DFT results

formula & space group & system & experiment & functional & remark & result \\
\hline
Cr6Ga3CN2 & Cmcm & - & - & r²SCAN & - & formation energy from the elements -0.34 eV atom⁻¹ \\
Mn2O(PO4) & C2/c & - & - & HSE06 & - & formation energy from the elements -2.18 eV atom⁻¹ \\
Zn2MnSnO6 & Pc & - & - & r²SCAN+U+rVV10 & - & formation energy from the elements -1.81 eV atom⁻¹ \\
In23C40F37 & P1 & - & - & HSE06 & - & computed bandgap energy 0.00 eV \\
Fe2MnSi(111) slab & Fm-3m & - & - & r²SCAN & - & γ_surf 2.40 J/m^2 \\
LaWO3 & Pnma & (101) surface & - & r²SCAN & may be polar & γ_surf 1.43 J/m^2 \\
La4CoFeTi2Ge2N6 & P-4m2 & - & - & PBEsol & - & formation energy from the elements -1.29 eV atom⁻¹ \\
TeSO & P-1 & - & - & r²SCAN & - & volume 22.0 A^3/atom \\
ThFe2Ge2 & I4/mmm & double counting: fixed, bands: r2scan, kelvin: 600 & - & r²SCAN+DMFT at 600 K with a fixed double counting, paramagnetic & - & DMFT gap in the paramagnetic phase 0.0 eV; largest long-time local moment (z component, paramagnetic DMFT) 0.68 μ_B; largest single-axis instantaneous local moment from dynamical mean-field theory 1.91 μ_B \\
FeBi3(101) slab & Pnma & - & - & r²SCAN+rVV10 & - & electron work function 3.97 eV \\
Ga2AlAs3 & Imm2 & - & - & r²SCAN & - & volume 22.8 A^3/atom \\
In3WO6 & P4mm & - & - & r²SCAN & - & computed bandgap energy 0.00 eV \\
YRhOsS5 & C2/m & - & - & r²SCAN+rVV10 & - & ρ_calc 6.61 g cm⁻³; energy above the convex hull of competing phases 84 meV atom⁻¹; cohesive energy per atom 5.34 eV atom⁻¹; density of states at the Fermi energy 0.12 per eV per atom \\
CrFeAs2 & Pnnm & - & - & r²SCAN & - & formation energy from the elements -0.21 eV atom⁻¹ \\
InCrO4 & Cmcm & - & - & r²SCAN+U & - & B_0 82 GPa \\
layered double perovskite BaLaCo2O6 & - & double counting: following, bands: r2scan, kelvin: 600 & - & r²SCAN+DMFT at 600 K, paramagnetic & - & DMFT gap in the paramagnetic phase 0.0 eV; long-time local moment from DMFT 0.44 μ_B; instantaneous local moment (DFT+DMFT) 1.27 μ_B \\
Pt3CuSnGe3 & Pm & - & - & r²SCAN+rVV10 & - & ρ_calc 12.20 g cm⁻³; cohesive energy per atom 5.10 eV atom⁻¹; density of states at the Fermi energy 0.269 per eV per atom \\
LiGd2HI4 & Pmma & - & - & r²SCAN & - & formation energy from the elements -1.25 eV atom⁻¹ \\
Au5SbS4 & P4/mmm & - & - & r²SCAN+rVV10 & - & ρ_calc 9.70 g cm⁻³; energy above the convex hull of competing phases 148 meV atom⁻¹; cohesive energy per atom 3.39 eV atom⁻¹; density of states at the Fermi energy 0.27 per eV per atom \\
Al4Si2C5 & R-3m & - & - & r²SCAN+rVV10 & - & ρ_calc 3.07 g cm⁻³; energy above the convex hull of competing phases 73 meV atom⁻¹; cohesive energy per atom 5.93 eV atom⁻¹ \\
SrCaFe2As3P & Pm & - & - & PBEsol & - & volume 18.9 A^3/atom \\
CaAl2F8 & P21/m & - & - & r²SCAN & - & shear modulus μ 54.9 GPa; Young's modulus 128 GPa \\
BiNiO3 & P-1 & - & - & r²SCAN+U+rVV10 & - & volume 11.6 A^3/atom \\
SrGePN3 & Cmc21 & - & - & r²SCAN+rVV10 & - & ρ_calc 4.32 g cm⁻³; energy above the convex hull of competing phases 98 meV atom⁻¹; cohesive energy per atom 4.83 eV atom⁻¹; density of states at the Fermi energy 0.02 per eV per atom \\
Sr2Ag2BiAs(011) slab & Pmmn & - & - & r²SCAN+rVV10 & - & electron work function 3.50 eV \\
WRuIr2Pt & C2/m & - & - & r²SCAN & - & volume 14.5 A^3/atom \\
VO(OH) & Pmn21 & - & - & r²SCAN & not an altermagnet & current spin polarization along the optimal direction 0.00 %; maximum altermagnetic spin splitting 0.00 eV; mean altermagnetic spin-splitting energy ⟨ΔE⟩ 0.000 eV \\
PtIr2O6 & Pnnm & - & - & r²SCAN & - & magnetic moment 0.00 μB/atom \\
Cr4Si3 & I222 & - & - & r²SCAN & - & magnetic moment 0.13 μB/atom \\
Cd4BeO5 & Cmc21 & - & - & r²SCAN & - & computed bandgap energy 0.67 eV \\
KBiScOsO6(01-12) slab & R3 & - & - & r²SCAN & may be polar & γ_surf 1.02 J/m^2 \\
CuFeO2 & P3m1 & - & CuFeO2 (delafossite): bulk modulus = 156 GPa (powder, 3rd-order Birch-Murnaghan fit to 10 GPa, high-pressure XRD) & r²SCAN+U & - & B_0 122 GPa \\